compound  space group  experimental value  functional  result
C14 HfAl2  -  -  DFT-r2SCAN  mean interband ε2 from 800 to 2500 nm 43
tetragonal Ni3Pd5  P4/mmm, no. 123  -  DFT-r2SCAN  formation energy 0.00 eV/atom
orthorhombic BaNiGe  Pnma, no. 62  -  DFT-r2SCAN  electrons per atom (filled shells, Ge 4p) 3.6; band centre from the Fermi level (filled shells, Ge 4p) -2.28 eV
orthorhombic Sc5RhPt2  Pbam, no. 55  -  DFT-r2SCAN  permittivity at 633 nm (ε1) -1.1; permittivity at 633 nm (ε2) 15
monoclinic Ca2P2O7 (calcium diphosphate)  C2/m, no. 12  Ca2P2O7 (phase not stated): refractive index 1.624 (at 589 nm, in the basal plane)  r2SCAN shifted to the HSE06 gap  refractive index at 589 nm (at 17° from c) 1.60; refractive index at 589 nm (at 27° from a) 1.62; refractive index at 589 nm (along b) 1.63
La3PSe2  Immm  -  r2SCAN+rVV10  electrons per atom (filled shells, La 5d) 2.0; electrons per atom (filled shells, La 4f) 0.2; band centre from the Fermi level (filled shells, La 4f) -2.42 eV; electrons per atom (filled shells, P 3p) 3.8; band centre from the Fermi level (filled shells, P 3p) -2.76 eV; electrons per atom (filled shells, Se 4p) 4.5
LaNi2Ge  Pmma  -  DFT-r2SCAN  electrons per atom (filled shells, La 5d) 2.2; band centre from the Fermi level (filled shells, La 5d) -2.68 eV; electrons per atom (filled shells, La 4f) 0.2; band centre from the Fermi level (filled shells, La 4f) -1.73 eV; electrons per atom (filled shells, Ni 3d) 8.8; band centre from the Fermi level (filled shells, Ni 3d) -2.02 eV
Rb2PtI2Br4  I4/mmm  -  r2SCAN+rVV10  volume 33.7 Å³/atom
tetragonal Mg4PtSn3  P4/mmm, no. 123  -  DFT-r2SCAN  nearest neighbours (Mg–Pt) 2.74 Å; nearest neighbours (Mg–Sn) 3.16 Å
orthorhombic Y4AlSe2  Cmcm, no. 63  -  r2SCAN+rVV10  nearest neighbours (Y–Se) 2.79 Å; nearest neighbours (Y–Al) 3.00 Å
rhombohedral CaTi(SO4)3  R3c, no. 161  -  DFT-r2SCAN  electron mass (in the ab plane) 8.1 m_e; electron mass (along c) 6.8 m_e
monoclinic KSmP2S6  P21, no. 4  -  DFT-r2SCAN  electron density of states mass 2.8 m_e; effective density of conduction states at 300 K 1.2e+20 per cm³; distance to the next conduction band 0.39 eV; hole mass 2.6 m_e; hole density of states mass 4.8 m_e; effective density of valence states at 300 K 2.6e+20 per cm³
monoclinic Ca2Pd6Sn  C2/m, no. 12  -  DFT-r2SCAN  volume 19.1 Å³/atom
monoclinic AgZnGaTe3  Cm, no. 8  -  r2SCAN+rVV10 shifted to the HSE06 gap  calculated onset above band gap 0.22 eV; onset of direct absorption at 10 per μm 2.43 eV; direct absorption at 589 nm 6.5 per μm; efficiency of an ideal solar cell 0.5 μm thick by direct absorption 26.7 %
NaMnPaN3  C2/m  -  DFT-r2SCAN  formation energy -1.09 eV/atom
tetragonal Ag6AlSn  P4/mmm, no. 123  -  DFT-r2SCAN  absorption of a small sphere in water (400 to 700 nm) 23 μm²/μm³; absorption of a small sphere in water (700 to 1350 nm) 1.7 μm²/μm³